DFT results

We ran HSE06 on the ($\mathrm{Sn_{Si}}$ + $\mathrm{C_{i}}$) complex in silicon (charge +1, spin 1/2, about Cs symmetry, nucleus: Si with 4 Si at 2.33 to 2.36 Å, 3.39 Å from the atom with the most spin, mean of 2 alike) (remark: sensitive to the k-mesh) and found that its ∫(ρ↑ − ρ↓) dV over the atom's Voronoi cell is 0.038 electrons, its site-projected net spin of s character (PAW sphere) is 0.003 electrons, its spin-up minus spin-down p occupation in the atom's PAW sphere is 0.016 electrons and its atomic d spin population ρ$_{d}$ (PAW sphere) is 0.001 electrons.